{"compound": "amorphous mixed oxide of indium, gallium and zinc in the atomic proportions 1:1:4", "system": "H atom (neighbours Zn at 1.68 Å (which has 3 O), In at 1.83 Å (4 O); nearest O at 2.25 and 2.56 Å) at interstitial H (charge -1; as H on metal; nearest metals Zn at 1.7 Å, In at 1.8 Å, Zn at 2.6 Å, Ga at 3.2 Å and Zn at 3.2 Å)", "method": "r2SCAN", "remark": "such values missed their lab check, which had only other elements; a learned potential made the glass; usually not the lowest form at this charge", "²H quadrupolar coupling constant (C_Q) [MHz]": -0.043, "EFG asymmetry parameter η": 0.82}
{"compound": "gaseous SeOF", "system": "name: fluorooxoselenium", "method": "ωB97M-V//ωB97X-D3(BJ)", "remark": "not checked against measurements", "IP_vert [eV]": 10.05, "adiabatic IE [eV]": 9.89, "vertical electron affinity [eV]": 1.50, "VDE (anion) [eV]": 1.96}
{"compound": "pristine Ru(0001)", "system": "reaction HfCp(NMe2)3 → Hf(C5H5)(NMe2)2* + NMe2* (HfCp(NMe2)3 = (cyclopentadienyl)tris(dimethylamido)hafnium) at a full inhibitor layer of (dimethylamino)trimethylsilane (bound by SiMe3(NMe2) → SiC5H14N* + ½ H2; 1.9 per nm²), supercell area 1.57 nm², p_gas = 10 Pa", "method": "transition-state theory on rev-vdW-DF2//r2SCAN+rVV10", "remark": "not checked against measurements; from a constrained structure, not a true saddle; the inhibitors move aside, over an unknown barrier; the product can fall back, so it assumes a further step that takes 1 s; with estimated vibrations", "log10 of the net turnover frequency in s⁻¹ at 150 °C, neglecting competing reactions": -31.1, "log10 of the net turnover frequency in s⁻¹ at 250 °C, neglecting competing reactions": -29.1, "log10 of the net turnover frequency in s⁻¹ at 350 °C, neglecting competing reactions": -27.7}
{"compound": "(11-24) TB in MoP (WC structure)", "method": "r2SCAN", "nearest-neighbour Mo–Mo spacing (minimum) [Å]": 2.99, "closest Mo-P approach [Å]": 2.35, "nearest-neighbour P–P spacing (minimum) [Å]": 2.66}
{"compound": "adsorbed O on the H-saturated Ge(110) surface, one H per surface Ge atom", "system": "0.74 adsorbates per nm²", "method": "ωB97M-V//r2SCAN+rVV10", "remark": "not checked against measurements; at best metastable, as a reacted form is lower in r2SCAN+rVV10; a bond of the surface opens", "E_ads (negative for stable adsorption) [eV]": -4.79, "adsorption energy relative to ½ O2 [eV]": -2.12}
{"compound": "NH3 on an otherwise clean Ti(0001) surface", "system": "molecular adsorption, coverage 0.84 nm⁻²", "method": "r2SCAN+rVV10", "remark": "the slab's magnetism is unchecked; the slab's magnetism is probably much exaggerated", "substrate deformation energy E_def,sub [eV]": 0.17, "adsorbate deformation energy [eV]": 0.00, "interaction energy (E_int) of the distorted fragments, adsorbate and surface [eV]": -1.17, "non-local dispersion part of the adsorption energy [eV]": -0.13, "ΔZPE_ads [eV]": 0.08, "harmonic wavenumber of the highest-frequency adsorbate mode [cm^-1]": 3539}
{"compound": "clean AlN(10-10) with adsorbed CO2", "system": "molecular adsorption, coverage 1.08 nm⁻²", "method": "ωB97M-V//r2SCAN+rVV10", "remark": "not checked against measurements", "E_ads (negative for stable adsorption) [eV]": -2.79}
{"compound": "amorphous mixed oxide of indium, gallium and zinc in the atomic proportions 1:3:2", "system": "O atom (bonded to 1 In and 2 Ga; 2.46 Å from the defect) at an O vacancy (charge 0; the missing O was bonded to 1 In and 3 Ga; nearest metals Ga at 1.4 Å, Ga at 1.5 Å, Ga at 2.4 Å, In at 2.4 Å and Ga at 3.2 Å)", "method": "r2SCAN", "remark": "not checked against measurements; a learned potential made the glass; with the core hole its sign may differ", "initial-state O 1s core-level shift (CLS) from the mean O binding energy in the defect-free film [eV]": 0.12, "ΔEB(O 1s, initial state) with respect to the same site in the defect-free cell [eV]": 0.20}
{"compound": "dissociative (e,2e) reaction of gas-phase Ir(O2CH)2 leading to neutral Ir(O2CH) and structurally rearranged O2CH⁺", "method": "PBE0-D3(BJ)//ωB97X-D3(BJ)", "remark": "not checked against measurements; a ground state's spin is unsure", "thermochemical threshold at 0 K [eV]": 12.58}
{"compound": "aluminum at the coincidence interface joining Ru(0001) to β-Si3N4(0001)", "system": "Γ = 1/1.58 atoms/nm², 25:3 interface supercell, twisted by 30°, Si3N4 lattice strained 2.6% and 2.6%", "method": "RPBE", "remark": "the same calculation in r2SCAN missed its lab check; an idealized interface, with no sites tried inside the Si3N4; includes a transfer of charge that parted faces wouldn't have", "Rice-Wang change in work of separation per solute atom, solute on the Si3N4 fracture surface (negative if embrittling) [eV]": 1.73}
{"compound": "the gas-phase reaction [Al(SH)3]2 → 2 Al(SH)3", "method": "ωB97M(2)//PBE0-D3(BJ)", "remark": "not checked against measurements", "dissociation enthalpy (T = 298 K) [kJ/mol]": 136.9}
{"compound": "Mo(C6H6)2 adsorbed on dehydrated a-SiO2 with strained, exposed Si sites and a free OH density of 1.4 nm⁻²", "system": "molecular adsorption, coverage 0.69 nm⁻²", "method": "HSE06-D3//r2SCAN+rVV10", "remark": "the same calculation in r2SCAN+rVV10 missed its lab check; one small patch, and a learned potential made the glass; the surface is metastable, as it has a lower form", "E_ads (negative for stable adsorption) [eV]": -1.01}
{"compound": "Si-terminated MnP-type NiSi(001) with one adsorbed Cl atom per cell", "system": "cut with its top layer 0.59 Å above the next (Ni) layer, 103 Å² surface cell", "method": "r2SCAN", "remark": "the bare face reconstructs in this cell", "mean Si-Cl bond length between added atoms and substrate [Å]": 2.08}
{"compound": "Si2H6* + Cl* → SiH3SiH2* + HCl* on Rh(111) (6.0 Cl/nm² precoverage)", "system": "surface cell area 1.01 nm²", "method": "harmonic transition-state theory on r2SCAN+rVV10//rev-vdW-DF2", "remark": "the same calculation in rev-vdW-DF2 missed its lab check on clean surfaces' barriers; a bond is so stretched that an adsorbate may be little more than its pieces; an adsorbed state may be short-lived; the path may rise further; only an estimate, as no saddle converged; the slab's lower magnetic state isn't used", "lg(k_rev/s⁻¹) at 300 °C, site-normalised, unit coverages": -14.3}
{"compound": "tetragonal CaCoSi", "space_group": "P4/nmm, tetragonal", "system": "cell and coordinates from the r²SCAN meta-GGA", "method": "r2SCAN", "remark": "without dispersion, so weakly bound layers or chains may lie too far apart", "average carrier speed at the Fermi level [×10⁵ m/s]": 4.94}
{"compound": "the gas-phase reaction Si(NHMe)(OMe)3 → SiH(OMe)3 + HN=CH2", "method": "transition-state theory on ωB97M(2)//PBE0-D3(BJ)", "remark": "not checked against measurements", "log10(k∞/s⁻¹) at 200 °C": -25.1, "log10(k∞/s⁻¹) at 300 °C": -18.6, "log10(k∞/s⁻¹) at 400 °C": -13.9}
{"compound": "3C-SiC", "space_group": "F-43m, cubic", "system": "Sb replacing C, in the q = +1 charge state", "method": "r2SCAN + T-matrix", "remark": "not checked against measurements; the defect's scattering is probably a little low; a weak resonance can come from the cell's size", "phonon-scattering resonance frequency f_res [THz]": 4.1}
{"compound": "amorphous mixed oxide of indium, gallium and zinc in the atomic proportions 3:1:2", "system": "O atom (bonded to 4 In; 3.08 Å from the defect) at interstitial H (charge -1; as H on metal; nearest metals Zn at 1.8 Å, In at 1.9 Å, Zn at 2.5 Å, In at 2.7 Å and Ga at 3.3 Å)", "method": "r2SCAN", "remark": "not checked against measurements; a learned potential made the glass; usually not the lowest form at this charge; includes a lasting rearrangement of the glass; without the cell's charged background, about 0.2 eV higher per unit of positive charge; with the core hole its sign may differ", "initial-state O 1s core-level shift (CLS) from the mean O binding energy in the defect-free film [eV]": -0.23, "ΔEB(O 1s, initial state) with respect to the same site in the defect-free cell [eV]": -0.01}
{"compound": "orthorhombic TiSi", "space_group": "Pnma, orthorhombic", "system": "C at an interstitial site, most favorable position, C surrounded by 2 Si and 4 Ti atoms", "method": "r2SCAN", "d_min(C-Si) [Å]": 1.91, "d_min(C-Ti) [Å]": 2.00, "distance between the C atom and the closest Ti site of the perfect lattice [Å]": 1.82}
{"compound": "clean (100) surface of TaC", "method": "PBEsol ΔSCF on r2SCAN+rVV10 geometries", "remark": "its lab check passed, but had no case like this; its calibration, in a metal, may not carry over", "Fermi-referenced Ta 4f7/2 binding energy of the interior line in the bulk, calibrated using one measured line [eV]": 23.42}
{"compound": "CH2OH adsorbed on Al-terminated theta-CuAl2(001)", "method": "rev-vdW-DF2", "remark": "this method missed its lab check", "reaction energy to form it from the gases CH4, H2O and H2 [eV]": 0.78}
{"compound": "an O vacancy holding one H in amorphous Ga-Zn oxide (Ga:Zn = 1:2)", "method": "HSE06", "remark": "a learned potential made the glass; not checked against measurements", "SD over sites of the vacancy-filling reaction energy per H atom, H2 gas as source, charge 0 before and +1 after filling, EF = E_CBM [eV]": 0.27, "SD over sites of the vacancy-filling reaction energy per H atom, H2 gas as source, charge +2 before and +1 after filling, EF = E_CBM [eV]": 0.38}
{"compound": "CH2CC/Mo(110)", "method": "rev-vdW-DF2", "shortest C-Mo distance (adsorbate C, surface Mo) [Å]": 2.03, "largest C-C bond length inside the adsorbate [Å]": 1.43, "C–H bond distance in the adsorbate [Å]": 1.09}
{"compound": "an isolated pair of neutral B and Lu atoms", "system": "lowest electronic state found, head-on collision, by centre-of-mass energy", "method": "scalar-relativistic ωB97M-V", "remark": "not checked against measurements", "distance of closest approach at 1000 eV [Å]": 0.4102, "distance of closest approach at 3000 eV [Å]": 0.2674}
{"compound": "an O vacancy with added NH near the interface of amorphous Al2O3 on amorphous InGaZnO4", "system": "1.5 Å into the amorphous InGaZnO4 from interface 1", "method": "r2SCAN", "remark": "one site in one model; the carrier is trapped on other atoms nearby; not checked against measurements", "dissociation energy into the defect plus a free NH radical (positive if bound), charge +1 conserved [eV]": 3.27, "dissociation energy into the defect plus a free NH radical (positive if bound), charge 0 conserved [eV]": 4.65}
{"compound": "cubic C", "space_group": "Fd-3m, cubic", "method": "r2SCAN", "a-axis length [Å]": 3.561, "expt.": "a = 3.56 Å (diamond, 298 K)"}
{"compound": "pristine Cu(111)", "system": "reaction HfCp(NMe2)3 → C11H22HfN3* + H* (by C-H scission; HfCp(NMe2)3 = (cyclopentadienyl)tris(dimethylamido)hafnium) at a full inhibitor layer of iodoethane (bound by EtI → C2H5* + I*; 2.7 per nm²), less one molecule per cell,, supercell area 1.48 nm², p_gas = 10 Pa", "method": "transition-state theory on optB88-vdW//r2SCAN+rVV10", "remark": "not checked against measurements; a product has no bond to the surface, and might desorb; with estimated vibrations", "log10 of the backward rate constant (s⁻¹) at 250 °C": 11.0}
{"compound": "isolated slab with 8 metal-atom layers built from bulk P21/c HfO2 in the (110) orientation", "system": "with 1 adsorbed H2O per face in a 38 Å² surface unit cell", "method": "LDA on r2SCAN+rVV10 geometries", "remark": "not checked against measurements", "E_rel w.r.t. monoclinic P21/c bulk and H2O(g) at 0 K [meV per cation]": 224.5}
{"compound": "an isolated pair of neutral Mg and Ge atoms", "system": "lowest electronic state found, relative to the separate atoms", "method": "scalar-relativistic CCSD(T)", "remark": "not checked against measurements", "interatomic potential at 1.1 Å [eV]": 42.22, "interatomic potential at 1.2 Å [eV]": 29.26, "interatomic potential at 1.3 Å [eV]": 20.78, "interatomic potential at 1.4 Å [eV]": 14.95, "interatomic potential at 1.5 Å [eV]": 10.54, "interatomic potential at 1.6 Å [eV]": 7.259}
{"compound": "amorphous mixed oxide of indium, gallium and zinc in the atomic proportions 1:3:6", "system": "O atom (bonded to 2 Ga and 1 Zn; 3.41 Å from the defect) at an O vacancy holding one H (charge -1; as H on metal; the missing O was bonded to 1 In, 1 Ga and 1 Zn; nearest metals Ga at 2.1 Å, Zn at 2.3 Å, Zn at 3.1 Å, In at 3.4 Å and Zn at 3.5 Å)", "method": "r2SCAN", "remark": "such values missed their lab check; a learned potential made the glass; it may ionize in a larger cell; metals trap two of the electrons, and in HSE06 such forms are almost never as stable as charge +1", "¹⁷O QCC (C_Q) [MHz]": 5.04, "EFG asymmetry parameter η": 0.54}
{"compound": "H-terminated Si(001)-(2×1) except at the reaction site", "system": "reaction Cl* + H* → HCl(g) (recombinative desorption) with one atom from each of two neighbouring top atoms that aren't dimerised (SiH-Cl and SiH-H), 2.36 nm² surface cell", "method": "HSE06-D3(BJ)//r2SCAN+rVV10", "remark": "r2SCAN+rVV10 missed its lab check on barriers; a lower path may exist", "reaction barrier [eV]": 2.18, "reverse reaction barrier relative to the adsorbed product state [eV]": 1.42}
{"compound": "the gas-phase reaction In(CH2tBu)Cl2 → InCl2 + CH2tBu", "method": "ωB97M-V//PBE0-D3(BJ)", "remark": "not checked against measurements", "bond dissociation energy at 298 K (as an enthalpy) [kJ/mol]": 262.3, "Gibbs energy change on reaction at 298 K and 1 bar [kJ/mol]": 205, "Gibbs energy change on reaction at 500 K and 1 bar [kJ/mol]": 163, "Gibbs energy change on reaction at 700 K and 1 bar [kJ/mol]": 121}